Computed values

formula & space group & functional & largest atomic magnetic moment [μB] & spontaneous magnetization [T] & E(lowest non-FM order) − E(FM) [meV per magnetic atom] \\
\hline
orthorhombic Rb2CoTe3O12 & Pmna, No. 53 & r²SCAN+U & 1.01 & 0.00 & -3 \\